Calculations on PdNi6Au3Sn2 in P-3m1 with SevenNet-l3i5 (machine-learned potential) yield an average volume per atom of 14.5 A^3/atom. Calculations on monoclinic Sn3Mg3Se2Te4 in No. 12 with B3LYP yield a calculated smallest direct gap of 1.301 eV. Calculations on tetragonal Pt3SrB in No. 99 with DFT (PBEsol) yield an average volume per atom of 16.2 A^3/atom. With MACE-MPA-0 (machine-learned potential), we obtain for monoclinic Sn4Au2Cu in No. 12 a frequency of the lowest Γ-point optical mode (negative values denote imaginary frequencies) of 32.76 cm^-1.